First-principles data

Calculations on BaPt₂Ge₂ (space group P4/nmm) with r2SCAN+rVV10 yield a crystal density of 10.84 g/cc, a decomposition energy (negative if stable) of 24 meV per atom, an atomization energy per atom of 5.33 eV per atom and a density of states at the Fermi level of 0.46 per eV per atom.

With r²SCAN, we obtain for Ag₂SrSiSe₄ (space group I222) a crystal density of 5.34 g/cc, a decomposition energy (negative if stable) of -21 meV per atom and an atomization energy per atom of 3.66 eV per atom.